DFT results

ScInN2 [C2] by GGA-PBE => energy of formation -0.7 eV/atom